When CaTeO3·H2O in No. 14 is calculated with r2SCAN+rVV10, the calcium electric field gradient (Vzz) is -1.71 ×10²¹ V/m², the asymmetry parameter of the electric field gradient at Ca is 0.87, the Ca NQCC (absolute value) is 1.69 MHz, the highest zero-field quadrupole resonance frequency of the Ca nuclei is 0.333 MHz, the tellurium electric field gradient (Vzz) is -46.1 ×10²¹ V/m² and the asymmetry parameter of the electric field gradient at Te is 0.08.
We ran r2SCAN on PtPdSr2 in No. 123 and found that its strontium electric field gradient (Vzz) is -0.09 ×10²¹ V/m², its asymmetry parameter of the electric field gradient at Sr is 0.00, its Sr NQCC (absolute value) is 0.658 MHz, its highest zero-field quadrupole resonance frequency of the Sr nuclei is 0.110 MHz, its palladium electric field gradient (Vzz) is 0.46 ×10²¹ V/m² and its asymmetry parameter of the electric field gradient at Pd is 0.00.
We ran r2SCAN+rVV10 on MgAtBr in No. 12 and found that its bromine electric field gradient (Vzz) is -6.03 ×10²¹ V/m², its asymmetry parameter of the electric field gradient at Br is 0.56, its Br NQCC (absolute value) is 45.0 MHz and its highest zero-field quadrupole resonance frequency of the Br nuclei is 23.7 MHz.
When Ca2LaYTe4 in P2/m is calculated with r2SCAN+rVV10, the lanthanum electric field gradient (Vzz) is -0.66 ×10²¹ V/m², the asymmetry parameter of the electric field gradient at La is 0.29, the La NQCC (absolute value) is 3.31 MHz, the highest zero-field quadrupole resonance frequency of the La nuclei is 0.703 MHz, the yttrium electric field gradient (Vzz) is -0.63 ×10²¹ V/m² and the asymmetry parameter of the electric field gradient at Y is 0.48.
When Pd7Ca3B2 in No. 166 is calculated with r2SCAN, the boron electric field gradient (Vzz) is -0.56 ×10²¹ V/m², the asymmetry parameter of the electric field gradient at B is 0.00, the B NQCC (absolute value) is 0.553 MHz and the highest zero-field quadrupole resonance frequency of the B nuclei is 0.277 MHz.
We ran r2SCAN on Ga2Ir3Ba in No. 191 and found that its barium electric field gradient (Vzz) is 7.22 ×10²¹ V/m², its asymmetry parameter of the electric field gradient at Ba is 0.00, its Ba NQCC (absolute value) is 41.2 MHz, its highest zero-field quadrupole resonance frequency of the Ba nuclei is 20.6 MHz, its gallium electric field gradient (Vzz) is -8.86 ×10²¹ V/m² and its asymmetry parameter of the electric field gradient at Ga is 0.00.
We ran r2SCAN on NaLi2CoH6 in P-3m1 and found that its hydrogen electric field gradient (Vzz) is 1.02 ×10²¹ V/m², its asymmetry parameter of the electric field gradient at H is 0.34, its H NQCC (absolute value) is 0.071 MHz and its highest zero-field quadrupole resonance frequency of the H nuclei is 0.059 MHz.
When Ni3Y2Ge4 in No. 64 is calculated with r2SCAN, the yttrium electric field gradient (Vzz) is -4.11 ×10²¹ V/m² and the asymmetry parameter of the electric field gradient at Y is 0.71.
When Zn3Au4Sr2Ge in No. 115 is calculated with r2SCAN, the strontium electric field gradient (Vzz) is 0.70 ×10²¹ V/m², the asymmetry parameter of the electric field gradient at Sr is 0.92, the Sr NQCC (absolute value) is 5.19 MHz, the highest zero-field quadrupole resonance frequency of the Sr nuclei is 0.803 MHz, the germanium electric field gradient (Vzz) is -3.94 ×10²¹ V/m² and the asymmetry parameter of the electric field gradient at Ge is 0.00.
We ran r2SCAN+U on MnCoCa3O6 in No. 15 and found that its cobalt electric field gradient (Vzz) is -6.63 ×10²¹ V/m², its asymmetry parameter of the electric field gradient at Co is 0.04, its Co NQCC (absolute value) is 67.3 MHz, its highest zero-field quadrupole resonance frequency of the Co nuclei is 14.4 MHz, its manganese electric field gradient (Vzz) is -0.66 ×10²¹ V/m² and its asymmetry parameter of the electric field gradient at Mn is 0.99.
We ran r2SCAN on BeOs4Ti5 in No. 123 and found that its beryllium electric field gradient (Vzz) is 0.10 ×10²¹ V/m², its asymmetry parameter of the electric field gradient at Be is 0.00, its Be NQCC (absolute value) is 0.126 MHz and its highest zero-field quadrupole resonance frequency of the Be nuclei is 0.063 MHz.
When TlCeVCl6 in P-31c is calculated with r2SCAN+U+rVV10, the chlorine electric field gradient (Vzz) is -4.92 ×10²¹ V/m², the asymmetry parameter of the electric field gradient at Cl is 0.93, the Cl NQCC (absolute value) is 9.72 MHz and the highest zero-field quadrupole resonance frequency of the Cl nuclei is 5.52 MHz.